First-principles data

[r2SCAN meta-GGA] SnCu2BaS4 (space group P3121): total magnetic moment per atom = 0.00 μB/atom